rev-vdW-DF2 gives C<sub>2</sub>H<sub>6</sub>(ads) → 2 CH<sub>3</sub>(ads) on Mo<sub>5</sub>Si<sub>3</sub>(110) with Si termination a r‡(C–C), breaking bond of 2.26 Å, a magnitude of the imaginary vibrational wavenumber at the saddle point, slab kept rigid of 744 cm⁻¹, a net Bader charge of the adsorbate at the transition state of -0.19 e and a change in forward activation energy on including zero-point energy of -0.13 eV.
rev-vdW-DF2 predicts that the reaction CH2CH* → CH2* + CH* on Sc/Si-terminated ScSi(010) (axes c < a < b) has a r‡(C–C), breaking bond of 2.22 Å, a magnitude of the imaginary vibrational wavenumber at the saddle point, slab kept rigid of 551 cm⁻¹, a net Bader charge of the adsorbate at the transition state of -2.27 e and a change in forward activation energy on including zero-point energy of -0.14 eV.
rev-vdW-DF2 predicts that the reaction CH<sub>2</sub>C(CH)N* → CH<sub>2</sub>CN* + CH* on Al/Cu-terminated η2-CuAl(001) (axes b < c < a) has a r‡(C–C), breaking bond of 2.23 Å, a magnitude of the imaginary vibrational wavenumber at the saddle point, slab kept rigid of 377 cm⁻¹, a net Bader charge of the adsorbate at the transition state of -2.85 e and a change in forward activation energy on including zero-point energy of -0.11 eV.
rev-vdW-DF2 predicts that CHCHCHC(ads) → C<sub>2</sub>H<sub>2</sub>(ads) + CHC(ads) on C54-TiSi<sub>2</sub>(131), Si/Ti-terminated, Miller indices referred to axes a < b < c has a r‡(C–C), breaking bond of 2.13 Å, a magnitude of the imaginary vibrational wavenumber at the saddle point, slab kept rigid of 306 cm⁻¹, a net Bader charge of the adsorbate at the transition state of -3.42 e and a change in forward activation energy on including zero-point energy of -0.12 eV.